HfZrZn12In2 (I4/mmm) was studied in rMS-RPBEl, where its calculated band gap equals 0.00 eV.
Within PBEsol, AgCuTiF8 (P3m1) (pressurized to 16 GPa) is found to have a calculated band gap of 0.00 eV.